[PBE] IrO2 (space group P42/mnm), (100) surface, 9.1 Å film: surface energy σ = 1.9 J/m2
[PBEsol] (1 1 0)-oriented rock-salt TaC surface (space group Fm-3m), thickness t = 9.4 Å: surface energy σ = 3.6 J/m2 [measured: TaC (phase not stated): mean surface energy 1.29 J/m² (1373 K)]
[PBE] TaW2 (space group Fmmm), (001) surface, 20.2 Å film (remark: doubtful: it includes the strain energy of another functional's geometry): surface energy σ = 3.1 J/m2
[PBE] (1 1 0)-oriented cubic Au surface (space group Fm-3m), thickness t = 13.2 Å: surface energy σ = 0.9 J/m2 [measured: Au (fcc, Fm-3m): mean surface energy 1.4 J/m²]
[PBE] NiS (space group Fm-3m), (001) surface, 9.3 Å film (remark: doubtful: it includes the strain energy of another functional's geometry): surface energy σ = 0.3 J/m2
[r2SCAN] (1 0 0)-oriented monoclinic Al6Co2RhRu3 surface (space group P2/m), thickness t = 12.4 Å (remark: doubtful: it includes the strain energy of another functional's geometry): surface energy σ = 2.5 J/m2
[PET-OMat-S (machine-learned potential)] CdSe (space group Fm-3m), (001) surface, 8.6 Å film: surface energy σ = 0.2 J/m2
[revPBE] (0 1 0)-oriented monoclinic TiZrSi2 surface (space group P21/m), thickness t = 5.5 Å (remark: doubtful: it includes the strain energy of another functional's geometry): surface energy σ = 1.7 J/m2
[PBEsol] (1 0 0)-oriented orthorhombic AlGaAs2 surface (space group Pmn21), thickness t = 4.0 Å: surface energy σ = 0.6 J/m2
[PBEsol] FeNbO4 (space group Cmmm), (010) surface, 13.4 Å film (remark: not the ground state): surface energy σ = 0.3 J/m2
[r2SCAN] (0 0 1)-oriented cubic ZrOSe surface (space group P213), thickness t = 8.7 Å: surface energy σ = 1.2 J/m2
[MS2] WMo2Si6 (space group C222), (001) surface, 19.9 Å film (remark: doubtful: it includes the strain energy of another functional's geometry): surface energy σ = 2.2 J/m2
[PET-OMat-S (machine-learned potential)] (1 0 0)-oriented monoclinic AlIn2Sc2N5 surface (space group C2/m), thickness t = 13.7 Å: surface energy σ = 2.2 J/m2
[PBEsol] (1 0 0)-oriented orthorhombic Si3C2Ge surface (space group Imm2), thickness t = 9.4 Å: surface energy σ = 1.6 J/m2
[PBE+D3(BJ)] wurtzite ZnTe (space group P63mc), (10-10) surface, 11.1 Å film (remark: doubtful: it includes the strain energy of another functional's geometry): surface energy σ = 0.4 J/m2 [measured: ZnTe (F-43m): surface energy 0.56 J/m² ((110) face, fracture energy, fracture experiments)]
[r²SCAN+rVV10+SOC] (0 1 0)-oriented orthorhombic InI surface (space group Cmcm), thickness t = 6.2 Å: surface energy σ = 0.2 J/m2
[LDA] (11-20)-oriented trigonal Zn2BeS3 surface (space group P3m1), thickness t = 3.7 Å (remark: doubtful: it includes the strain energy of another functional's geometry): surface energy σ = 0.5 J/m2
[RPBE] (1 1 0)-oriented tetragonal Al2NiCo surface (space group P4/mmm), thickness t = 6.0 Å (remark: doubtful: it includes the strain energy of another functional's geometry): surface energy σ = 1.6 J/m2
[PBEsol] (1 0 1)-oriented tetragonal Pb2Pd surface (space group I4/mcm), thickness t = 11.3 Å (remark: doubtful: it includes the strain energy of another functional's geometry): surface energy σ = 0.6 J/m2
[PBEsol+D3] AlSb (space group F-43m), (110) surface, 13.2 Å film (remark: doubtful: it includes the strain energy of another functional's geometry): surface energy σ = 0.8 J/m2
[SevenNet-0 (machine-learned potential)] (0 0 1)-oriented orthorhombic BaGeO3 surface (space group P212121), thickness t = 12.8 Å: surface energy σ = 0.4 J/m2
[PW91] (0001)-oriented hcp Pb surface (space group P63/mmc), thickness t = 17.5 Å (remark: doubtful: it includes the strain energy of another functional's geometry): surface energy σ = 0.2 J/m2 [measured: Pb (Fm-3m): mean surface energy 0.61 J/m²]
[PBEsol] (0 1 0)-oriented monoclinic Pb3Se2Te surface (space group C2/c), thickness t = 13.2 Å: surface energy σ = 0.4 J/m2
[PBE] (11-20)-oriented ferroelectric TaLiO3 surface, thickness t = 7.7 Å (remark: doubtful: it includes the strain energy of another functional's geometry): surface energy σ = 1.3 J/m2